- ordered SrCaMgSb$_{1.5}$As$_{0.5}$ (No. 8): GGA-PBEsol volume 30 Å³ per atom
- ordered Hf$_{0.5}$Zr$_{0.5}$Ir$_2$Ga (No. 65): GGA-PBEsol longitudinal sound speed in the polycrystalline material 4.737 km/s, S-wave velocity of the polycrystalline material 2.385 km/s, elastic Debye temperature θ$_D$ 319.6 K
- NiVBaP$_2$ (No. 119): vdW-DF-cx calculated bandgap energy 0.0 eV
- AlMoN$_2$ (No. 156): DFT-LDA DOS within ~0.2 eV of E$_F$ 0.719 states/eV per atom, mean Fermi velocity ⟨v$_F$⟩ 2.417 10⁵ m/s